First-principles data

Crystal  Space group  System  Functional  Remark  (+/-) charge transition level above the VBM [eV]  (+/-) charge transition level below the CBM [eV]
TbSF  P4/nmm  interstitial F (F_i)  HSE06  4f levels left out  1.52  0.66